crystal & case & method & remark & result \\
\hline
Br-modified a-HfO2 (O → 2 Br, 0.8 per nm²), initially bare & recoil ejection of Hf from the surface, kick along the outward normal to the Hf atom, which has 5 Hf-O and 1 Hf-Br bonds to the surface and lies 1.65 Å below the highest atom, 1.19 nm² cell at 0 K, one trajectory after a recoil of 19.2 eV & r2SCAN molecular dynamics & a learned potential made the glass & PE gain (t = 13.1 fs) 1.94 eV; PE gain (t = 23.93 fs) 3.85 eV; PE gain (t = 38.11 fs) 6.01 eV; PE gain (t = 50.96 fs) 6.51 eV; PE gain (t = 67.31 fs) 8.36 eV; PE gain (t = 85.09 fs) 11.32 eV \\
gaseous GeMe3(CH2Ph) & name: (benzyl)trimethylgermane & G0W0@ωB97X-D3(BJ)//ωB97X-D3(BJ) & - & ionisation energy of occupied level 7, counted from the highest, degenerate levels grouped 13.5 eV; ionisation energy of occupied level 8, counted from the highest, degenerate levels grouped 13.7 eV; ionisation energy of occupied level 9, counted from the highest, degenerate levels grouped 14.1 eV; ionisation energy of occupied level 10, counted from the highest, degenerate levels grouped 14.3 eV; ionisation energy of occupied level 11, counted from the highest, degenerate levels grouped 14.3 eV; ionisation energy of occupied level 12, counted from the highest, degenerate levels grouped 15.4 eV \\
3C-SiC(001) (2×1), H-covered apart from the site & reaction H(g) + SiH2Cl* → SiH2* + HCl(g) (abstraction by a radical) at a surface Si atom, a neighbouring Si bears H, 1.52 nm² cell & rev-vdW-DF2//r2SCAN+rVV10 & r2SCAN+rVV10 missed its lab check on barriers & activation barrier relative to the adsorbed state 0.31 eV; apparent activation energy (TS relative to the separated reactants) 0.23 eV; activation energy of the reverse reaction starting from the adsorbed products 0.42 eV; overall activation energy, largest rise from any state to a later one, with desorption included 0.31 eV \\
GaAs(110) (clean surface) & surface Ga atom (bonded to 3 As, and to F of the adsorbate; 0.2 Å below the adsorbate-free surface's top heavy atom) beside reacted F2 (split into F (on As) and F (on Ga)), coverage 0.74 per nm² & HSE06 ΔSCF on r2SCAN+rVV10 geometries & its lab check passed, but had no case like this; its calibration, in a metal, may not carry over; other products may be lower & EB(Ga 2p3/2) (adsorbate-free surface E_vac = 0, calibrated to one experimental line) 1121.82 eV \\
amorphous oxide with a metal composition of In:Ga:Zn = 1:3:6 & O atom (neighbours Zn at 1.92 Å (which has 4 O), Zn at 1.99 Å (4 O), Zn at 2.07 Å (5 O), In at 2.14 Å (5 O)), defect-free, quenched sample 7, 1 eV broadening, energy scale calibrated to ZnO's measured peak & r2SCAN with half a core hole & such values missed their lab check; a learned potential made the glass & O K-edge absorption onset at a cross section of 0.25 Mb 531.71 eV; intensity-weighted mean energy of the O K-edge absorption (528–548 eV) 538.87 eV; X-ray absorption peak energy Ep (O K edge, 1st of 3 peaks) 533.9 eV; absorption peak position E_peak at the O K edge (peak 2 of 3) 537.8 eV; O K-edge XANES peak position (peak 3 of 3) 541.7 eV \\
180°-twisted CdBr2 bilayer with AbC AcB stacking & sites lettered from the bottom, anions in capitals & r2SCAN+rVV10 & not checked against measurements & VB edge position at Γ relative to E_vac on the upper side -7.548 eV; wavefunction weight on layer 1 from the bottom at the valence band edge Ev 47 %; wavefunction weight on layer 2 from the bottom at the valence band edge Ev 53 %; CBM energy at the Γ point referenced to the top-surface vacuum level -3.847 eV; fraction of the CBM state localized on layer 1 from the bottom 51 %; fraction of the CBM state localized on layer 2 from the bottom 49 % \\
dehydroxylated α-quartz SiO2(0001) with siloxane bridges & etch step (*O)2SiF2 + HF(g) + H2O(g) → (*O)SiF3 + *OH + H2O(g) (HF breaking the Si-O back bond, with H2O as the proton's relay; once the site has reacted with 2 HF), 1.44 nm² cell & transition-state theory on HSE06-D3(BJ)//r2SCAN+rVV10 & r2SCAN+rVV10 missed its lab check on barriers; the products lie above the transition state & log10 of the rate constant in s⁻¹ for passage from the adsorbed state through the TS at 25 °C 3.4; log10 of the rate constant in s⁻¹ for passage from the adsorbed state through the TS at 250 °C 6.2; log10 of the rate constant in s⁻¹ for passage from the adsorbed state through the TS at 600 °C 7.6 \\
a-Ga2O3 & O atom (neighbours Ga at 1.86 Å (which has 4 O), Ga at 1.87 Å (4 O), Ga at 1.92 Å (4 O); 2.07 Å from the defect) at an O vacancy (charge +2; the missing O was bonded to 3 Ga; nearest metals Ga at 2.1 Å, Ga at 2.2 Å, Ga at 3.0 Å, Ga at 3.1 Å and Ga at 3.3 Å), 1 eV broadening, energy scale calibrated to ZnO's measured peak & r2SCAN with half a core hole & such values missed their lab check; a learned potential made the glass & O K-edge absorption onset at a cross section of 0.25 Mb 533.10 eV; intensity-weighted mean energy of the O K-edge absorption (528–548 eV) 539.27 eV; X-ray absorption peak energy Ep (O K edge, 1st of 3 peaks) 534.3 eV; absorption peak position E_peak at the O K edge (peak 2 of 3) 537.3 eV; O K-edge XANES peak position (peak 3 of 3) 540.1 eV \\